Computed values

Calculations on the reaction Ru(EtCp)2 → C14H17Ru* + H* (by C-H scission; Ru(EtCp)2 = bis(ethylcyclopentadienyl)ruthenium) at a full inhibitor layer of diethyl disulfide (bound by Et2S2 → 2 C2H5S*; 2.5 per nm²), less one molecule per cell, on clean ruthenium (0001) surface (slab cell with a surface area of 1.57 nm²) with r2SCAN+rVV10 yield a reacting C-H distance at the transition state of 1.50 Å, a reacting H-Ru distance at the transition state of 2.08 Å and a reacting C-Ru distance at the transition state of 2.17 Å.
Calculations on a Zn atom (bonded to 4 O and 1 H; to 4 O without the defect; 1.98 Å from the defect) at interstitial H (charge -1; as H on metal; nearest metals Zn at 1.6 Å, Zn at 2.0 Å, Zn at 2.5 Å, Zn at 2.7 Å and Zn at 3.1 Å) in amorphous 1:1:4 indium-gallium-zinc oxide with r2SCAN (remark: such values missed their lab check; a learned potential made the glass; usually not the lowest form at this charge) yield a quadrupole coupling C_Q of ⁶⁷Zn of -14.1 MHz and a field-gradient asymmetry η of 0.62.
With r2SCAN on r2SCAN+rVV10 geometries, we obtain for a polar o-phase (Pca21) Hf$_{0.5}$Zr$_{0.5}$O$_{2}$ (101) film with 4 layers of metal ions and vacuum on both sides (polar along c, Hf and Zr ordered in alternate layers, positive face carrying 1 extra OH⁻ and negative face 1 extra H⁺ per 37 Å²) (remark: not checked against measurements) a surface energy (mean of both faces, relative to the crystal and free H2O at 0 K) of 1.25 J/m2, an energy relative to the bulk monoclinic (P21/c) phase and free H2O at 0 K of 774.2 meV per cation, an energy of the crystal that it was cut from relative to the bulk monoclinic (P21/c) phase of 54.6 meV per cation and an energy change from the bare film (per pair of charges put on the faces, taking up H2O, negative if favorable) of -2.676 eV.
Calculations on the gas-phase reaction SiH3OCH(CH2N(CH3)2)(CH3) → SiH3OCH(CH2NCH3)(CH3) + CH3 with CCSD(T)//PBE0-D3(BJ) (remark: not checked against measurements) yield a reaction enthalpy at 298 K of 329.3 kJ/mol.